DFT (r2SCAN) predicts that an O atom (bonded to 2 In and 2 Zn; 3.57 Å from the defect) at interstitial H (charge -1; as a hydroxyl; nearest metals Zn at 2.5 Å, Zn at 2.5 Å, Zn at 2.6 Å, In at 2.6 Å and In at 2.6 Å) in amorphous InZnO_x (In/Zn = 1/1) (remark: not checked against measurements; a learned potential made the glass; metals trap two of the electrons, and in HSE06 such forms are almost never as stable as charge +1; without the cell's charged background, about 0.2 eV higher per unit of positive charge; with the core hole its sign may differ) has an initial-state O 1s binding-energy shift (relative to its element's mean in the defect-free film) of -0.11 eV and an initial-state O 1s binding-energy shift (relative to the same atom without the defect) of -0.22 eV.

DFT (r2SCAN) predicts that an O atom (neighbours Ga at 1.76 Å (which has 4 O), Ga at 1.81 Å (4 O); 2.56 Å from the defect) at an O vacancy holding one H (charge -1; as H on metal; the missing O was bonded to 3 Ga; nearest metals Ga at 1.5 Å, Ga at 1.7 Å, Ga at 2.2 Å, Ga at 2.9 Å and Ga at 3.4 Å) in Ga₂O₃ (amorphous) (remark: not checked against measurements; a learned potential made the glass; metals trap two of the electrons, and in HSE06 such forms are almost never as stable as charge +1; includes a lasting rearrangement of the glass; without the cell's charged background, about 0.2 eV higher per unit of positive charge; with the core hole its sign may differ) has an initial-state O 1s binding-energy shift (relative to its element's mean in the defect-free film) of -0.83 eV and an initial-state O 1s binding-energy shift (relative to the same atom without the defect) of -0.69 eV.

DFT (r2SCAN) gives an O atom (bonded to 2 Ga and 1 Zn; 2.80 Å from the defect) at interstitial H (charge +1; as a hydroxyl; nearest metals Ga at 2.5 Å, Ga at 2.5 Å, Zn at 2.6 Å, Zn at 2.9 Å and Ga at 3.1 Å) in amorphous GaZnO_x (Ga/Zn = 5/1) (remark: not checked against measurements; a learned potential made the glass; without the cell's charged background, about 0.2 eV higher per unit of positive charge; with the core hole its sign may differ) an initial-state O 1s binding-energy shift (relative to its element's mean in the defect-free film) of 0.05 eV and an initial-state O 1s binding-energy shift (relative to the same atom without the defect) of 0.21 eV.

DFT (r2SCAN) predicts that an O atom (bonded to 3 In; 2.99 Å from the defect) at an O vacancy (charge +2; the missing O was bonded to 3 In; nearest metals In at 1.7 Å, In at 2.3 Å, In at 2.4 Å, In at 3.1 Å and In at 3.3 Å) in In-Ga-Zn oxide (amorphous, 10:1:1 metal atomic ratio) (remark: not checked against measurements; a learned potential made the glass; includes a lasting rearrangement of the glass; without the cell's charged background, about 0.2 eV higher per unit of positive charge; with the core hole its sign may differ) has an initial-state O 1s binding-energy shift (relative to its element's mean in the defect-free film) of -0.32 eV and an initial-state O 1s binding-energy shift (relative to the same atom without the defect) of 0.12 eV.